Sn3Si5 (C2/c) by DFT (PBEsol) → hole mass (harmonic mean over directions) 0.157 m_e
Rh2O3(II)-type In2O3, -0.5% biaxial strain in the (100) plane by DFT (PBE) (remark: doubtful) → hole mass (harmonic mean over directions) 2.217 m_e
ScInCS (P3m1) by vdW-DF-cx (remark: doubtful) → hole mass (harmonic mean over directions) 0.360 m_e
K2H2OS (Pm) by DFT (PBE) (remark: doubtful) → hole mass (harmonic mean over directions) 2.598 m_e
ZrSi5C6 (R3) by rev-vdW-DF2 → hole mass (harmonic mean over directions) 1.102 m_e
GeSi2O6 (C222), +1.5% biaxial strain in the (001) plane by DFT (PBEsol) (remark: doubtful) → hole mass (harmonic mean over directions) 2.774 m_e
SrClI (F-43m) by r2SCAN meta-GGA → hole mass (harmonic mean over directions) 0.904 m_e
antifluorite Na2Se (Fm-3m), +2% biaxial strain in the (110) plane, other dimensions held by DFT (PBEsol) (remark: doubtful) → hole mass (harmonic mean over directions) 0.776 m_e